{"formula": "SiBr2Cl on the Si-terminated (110) surface of Mo3Si precovered with 11.8 O/nm²", "case": "1.35 nm² cell", "xc": "rev-vdW-DF2", "remark": "the surface itself rearranges; the layer rearranges into a higher form than its reference, and a lower one may exist; the layer has a lower arrangement that the search missed", "nearest-neighbour Si_ads–Mo_surf distance [Å]": 2.44, "nearest-neighbour Br_ads–Si_surf distance [Å]": 2.40, "chlorine–silicon bond length in the adsorbate [Å]": 2.07, "d_max(Si-Br) within the adsorbate [Å]": 2.62}